Calculated properties

[PBEsol] GaB2NP2 (P3m1): bulk elastic modulus = 167 GPa
[PBEsol] LuAgO2 (P63/mmc): bulk elastic modulus = 123 GPa
[PET-OMat-S (machine-learned potential)] TaMnCoRh (I-4m2) (remark: doubtful: it relaxed to a cell whose proportions differ from the given one's by over 8%): bulk elastic modulus = 185 GPa
[Stillinger-Weber (force field)] Cd5HgS5Te (P3m1): bulk elastic modulus = 60 GPa
[MACE-MPA-0 (machine-learned potential)] MoPd3 (R-3m): bulk elastic modulus = 180 GPa
[MACE-MPA-0 (machine-learned potential)] Hf3NbMn4 (Pmmm): bulk elastic modulus = 152 GPa
[HSE06] Zr3Pt (Cmcm): bulk elastic modulus = 114 GPa
[PET-MAD-S 1.6 (machine-learned potential)] Ge3Sn2SiN8 (Pm): bulk elastic modulus = 138 GPa
[PBEsol] Nb2Ga (I4/mmm): bulk elastic modulus = 173 GPa
[MACE-MPA-0 (machine-learned potential)] Pt2CuAl (P2/m): bulk elastic modulus = 186 GPa
[PBEsol] BaLa2Co (R-3m): bulk elastic modulus = 21 GPa
[PET-OMAD-S (machine-learned potential)] Be3CdMg3S7 (R3m): bulk elastic modulus = 67 GPa